First-principles data

crystal  space group  case  measured  theory  remark  result
rhombohedral Ge5SSe3Te  R3m  (11-20) surface plane, 5.9 Å film  -  HISS  -  calculated band gap 1.37 eV
In2Y3La  -  (110)-oriented slab, about 9 Å thick ({10-10} on the underlying hexagonal axes)  -  LDA  -  work function 3.73 eV
trigonal CaSr4Ba7  P-3m1  Y(Sr) center (site 1 of 2), 1 in 16  -  PBEsol  doubtful  substitution energy 0.82 eV
LaBiO4  I41/a  -  -  HSE06  -  calculated band gap 2.88 eV
akimotoite (MgSiO3)  R-3  W(Si) center, 1 in 8  undoped MgSiO3 (enstatite, Pbca): band gap = 8.8 eV (300 K, normal-incidence specular reflectance)  PBEsol  -  calculated widest gap near the Fermi level 3.418 eV; calculated gap between filled and empty levels 0.000 eV
Al2Zn2Sr  -  (100)-oriented slab, about 8 Å thick (on the ordered crystal's own axes)  -  OFR2  -  work function 3.65 eV
D019 Rh3Mo  -  -  -  HISS  -  density of states within about 0.4 eV of the Fermi level 0.593 states/eV per atom
tetragonal CrV2Ti  P4/mmm  neutral H(i) center, 32-atom cell  -  r²SCAN  -  largest shift of a host atom 0.042 Å
triclinic Cu2Au10Ca  P-1  neutral V(Cu) center, 26-atom cell  -  r²SCAN  -  density of states within about 0.4 eV of the Fermi level 0.272 states/eV per atom
Sn2PtS5Se  Cm  sheet, 2 layers  -  MS-B86bl  doubtful  electron affinity 4.46 eV
cubic Pt3Mg  Pm-3m  (111) surface plane, 9.0 Å film  -  HSE06  doubtful  density of states within about 0.2 eV of the Fermi level 0.584 states/eV per atom
Au7Ag6  R-3m  -  -  HSE06  doubtful: it includes the strain energy of another functional's geometry  energy of formation 0.01 eV per atom
monoclinic Sr2P2O7  C2/m  -  -  PBEsol  -  lowest optical phonon at the zone centre (negative if imaginary) 52.59 cm⁻¹
1T-SnSSe  -  two-dimensional crystal, 2 layers  -  r2SCAN+D3(BJ)  -  mean electron mass 0.35 electron masses
Cu15In4  P4/mmm  Pt substituting for Cu (site 2 of 6), 6.67% Pt  -  r²SCAN  -  density of states within about 0.4 eV of the Fermi level 0.288 states/eV per atom
tetragonal Ir3Ru  I4/mmm  Pd(Ru) center, 1 in 8  -  PBEsol  -  density of states within about 0.4 eV of the Fermi level 0.887 states/eV per atom
rhombohedral TlNaCsSb  R3m  -  -  HSE06  doubtful  mean electron mass 0.29 electron masses
tetragonal Ir8BaP4  I4/m  -  -  PBEsol  -  density of states within about 0.4 eV of the Fermi level 0.411 states/eV per atom; shear modulus (Hill average) 88.18 GPa; Young's modulus (Hill average) 234.3 GPa; elastic constant C11 344.5 GPa; elastic constant C12 185.3 GPa; elastic constant C13 175.3 GPa
hexagonal MoTaS4  P-6m2  Cl(S) center (next to 3 Mo), 1 in 16  -  r2SCAN+rVV10  -  density of states within about 0.4 eV of the Fermi level 0.416 states/eV per atom
tetragonal Al3Ga2Sb5  I-4m2  neutral V(Sb) center (next to 4 Ga), 30-atom cell, from the pure elements  -  HSE06  doubtful: it includes the strain energy of another functional's geometry  defect formation energy 3.44 eV
orthorhombic Ga3Sc4Ge  Pmm2  neutral Ge(Sc) center (next to 6 Ga and 1 Ge), 32-atom cell  -  HSE06  -  density of states within about 0.4 eV of the Fermi level 0.509 states/eV per atom
YMnFeGe2  -  (100) film, about 8 Å thick, with Re for the outermost Mn  -  HSE06  doubtful  work function 4.11 eV
hexagonal Nb4C2SiGe  P-6m2  P(C) center, 1 in 8  -  PBEsol  -  density of states within about 0.4 eV of the Fermi level 0.391 states/eV per atom
AlGeP  P3m1  In substituting for Ge (next to 1 Al and 3 Ge), 1 in 8  -  PBEsol+D3  -  calculated gap between filled and empty levels 0.000 eV